First-principles data

formula; system; functional; remark; shortest bond from adsorbate N to surface Mo [Å]; shortest bond from adsorbate Ti to surface O [Å]; largest change in Ti-N bond length on adsorption [Å]; largest change in C-N bond length on adsorption [Å]
Ti(NMe2)4 adsorbed on Mo(110), with half a layer of O in threefold hollows (2×1); undissociated, 0.89 molecules/nm²; r2SCAN+rVV10; at best metastable, as a reacted form is lower in r2SCAN+rVV10; 2.35; 2.07; 0.335; 0.031